DFT (r2SCAN) gives YZrSe3 [P-1] a density of states within about 0.4 eV of the Fermi energy of 0.464 states/eV per atom.